DFT results

crystal & space group & theory & computed energy band gap [eV] \\
\hline
Cu1 Ge1 P1 S1 & R3m & hybrid DFT (HSE06) & 0.6 \\